DFT results

[r2SCAN+rVV10] Zn-Hf co-doped wurtzite AlN with 16.7% Zn and 16.7% Hf on the cation sites, film orientation (0001), 0% biaxial strain, Al32Zn8Hf8N48 simulation cell, one quasi-random structure: effective coordination number of N = 3.8, mean bond length of N = 1.935 Å
[r2SCAN+rVV10//rev-vdW-DF2] PF2 on Mo(110) (remark: the same calculation in rev-vdW-DF2 missed its lab check): formation energy (against HF(g), PH3(g) and H2(g)) = -2.93 eV
[r2SCAN-D4//ωB97X-D3(BJ)] gaseous C2H6, name: ethane: adiabatic ionization energy = 11.11 eV
[RPBE//rev-vdW-DF2] Rh2Si [Pnma], (101) surface, outer planes as cut: Rh/Rh/Si/Si at depths of 0.0/0.2/0.5/1.5 Å, axes: 5.5 × 3.9 × 7.4 Å (remark: not checked against measurements): work function = 4.4 eV
[transition-state theory on HSE06-D3(BJ)//r2SCAN+rVV10] NH2/NH-terminated amorphous Si3N4 (4.3 NH2/nm², 4.3 NH/nm²), HfCl4 adsorbed on a full inhibitor layer of 1,2,4-triazole (bound by triazole + NH2* → C2H2N3* + NH3; 3.4 per nm²), cell footprint 1.16 nm², gas pressure set to 10 Pa (remark: not checked against measurements; one patch of a glass that a learned potential made; the slab has a lower form; with estimated vibrations): log10 of the equilibrium fractional coverage by the intact molecule, ignoring reactions (250 °C) = 0.0
[r2SCAN on HSE06 geometries] 4H-SiC [P63mc], Ti on Si's site, 4H polytype, charge -1, spin 1/2, on the quasi-cubic site of Si, about C1 symmetry, nucleus: Si with 4 C at 1.84 to 1.90 Å, 3.18 Å from the atom with the most spin, the lower in isotropic coupling's size of 2 such (remark: not fully relaxed; sensitive to the k-mesh; the isotropic part lacks core polarization): isotropic ²⁹Si hyperfine coupling a = -25.8 MHz, axial ²⁹Si hyperfine coupling b (A∥ = a + 2b) = -1.14 MHz
[ωB97M-V//ωB97X-D3(BJ)] gas-phase dissociation Ni(C2Me2)(CO)3⁺ → Ni(C2Me2)(CO)2⁺ + CO, C2Me2: 2-butyne (remark: not checked against measurements; far from the other functionals; the double hybrid and the other functionals disagree): dissociation energy at 0 K = 0.66 eV
[r2SCAN+rVV10] tetragonal (P42/nmc) ZrO2 with Y on 6.25% of the cation sites, Ga on 6.25% of the cation sites and compensating vacancies on 3.12% of the O sites, stress-free, one quasi-random Zr28Y2Ga2O62 cell (remark: not checked against measurements): shortest edge of the pseudocubic cell = 5.088 Å, middle edge of the pseudocubic cell = 5.126 Å, longest edge of the pseudocubic cell = 5.129 Å
[r2SCAN-D4//ωB97X-D3(BJ)] gaseous SiH2MeCl, name: chloro(methyl)silane (remark: not checked against measurements; the ion is at best metastable): anion vertical detachment energy = 1.80 eV
[DFT-PBEsol] Al3Ru2 [I4/mmm, #139], vacancies created by randomly removing Ru atoms, 8% of Ru sites, equivalent to 3.0 per 100 total lattice sites: density of states at the Fermi level = 0.31 states/(eV atom)
[HSE06 on r2SCAN geometries] a-InGaZnO (In:Ga:Zn = 1:1:2), O atom (bonded to 1 In, 1 Ga and 1 Zn; 2.84 Å from the defect) at interstitial H (charge -1; as a hydroxyl; nearest metals Zn at 2.3 Å, Zn at 2.3 Å, Ga at 2.5 Å, Ga at 2.8 Å and In at 3.0 Å) (remark: such values missed their lab check; a learned potential made the glass; metals trap two of the electrons, and in HSE06 such forms are almost never as stable as charge +1): quadrupole coupling C_Q of ¹⁷O = 4.90 MHz
[a collision-limit estimate on ωB97M(2)//PBE0-D3(BJ)] gas-phase reaction Mo(CO)5(OH2) → Mo(CO)4(OH2) + CO (remark: not checked against measurements): log10 of an upper bound on the high-pressure rate constant in s⁻¹ (200 °C) = 1.8, log10 of an upper bound on the high-pressure rate constant in s⁻¹ (300 °C) = 4.6, log10 of an upper bound on the high-pressure rate constant in s⁻¹ (400 °C) = 6.5
[r2SCAN on r2SCAN+rVV10 geometries] Si44O66 model of amorphous SiOₓ with x = 1.5, reaction Si-Si + NH3 → Si-NH2 + H-Si of one molecule with one Si-Si bond, via the lowest-energy TS located among the bonds studied (remark: barely checked against measurements; the glass is a bond-switching model; probably about 0.2 eV too low, to judge by coupled cluster on molecules): activation barrier (from the molecule's lowest state beside the bond) = 1.21 eV
[B3LYP-D4/C-PCM] first transition state in the aqueous cleavage of the Ga-P bond of Ga(OH)2(H2O)-PH2 (a cluster model of GaP) by acid hydrolysis with H3O⁺, no further explicit waters, etchant at 1 mol/L, hydrolysis; at this point: 2 H transfers: Ga-P distance (bond to the leaving group) = 2.348 Å, magnitude of the imaginary frequency = 1234 cm-1
[DD-PBE0] N on O's site in amorphous InGaZnO4 (cooled at 270 K/ps), at an O site originally bonded to Ga at 1.83 Å, Ga at 1.99 Å, In at 2.21 Å, In at 2.45 Å (remark: a learned potential made the glass; not checked against measurements, and a related check on crystals missed; a single hole may be bound too weakly; one site in one model; may include the glass's own relaxation): effective correlation energy U = -0.05 eV
[HSE06-D3(BJ)//r2SCAN+rVV10] (111) CdF2, reaction Cd* + 2 F* + 2 Hhfac(g) → Cd vacancy + Cd(hfac)2(g) + 2 HF(g) at a top Cd atom (originally bonded to 7 F), 1.50 nm² supercell (remark: r2SCAN+rVV10 missed its lab check on which materials etch): overall reaction energy per atom removed = 3.05 eV